Task: estimate the r²SCAN result for Ca2MgAsP [Cmc21].
Answer: electron Fröhlich coupling constant 0.930, e⁻ polaron binding energy 32 meV, m*_pol (electron) 0.48 m0, αh 1.53, binding energy E_pol of a hole polaron 54 meV and hole polaron effective mass 1.8 m0

Task: estimate the HSE06+SOC result for CdAsP [I2₁2₁2₁, orthorhombic].
Answer: intrinsic electrical conductivity divided by the relaxation time at 600 K 8e-05 ×10¹⁸ per Ω m s and intrinsic electrical conductivity divided by the relaxation time at 900 K 0.0067 ×10¹⁸ per Ω m s